Calculated properties

compound; symmetry; theory; remark; highest zone-center phonon [cm-1]
LiGaS2; P3m1; MACE-MPA-0 (machine-learned potential); without LO-TO splitting; 440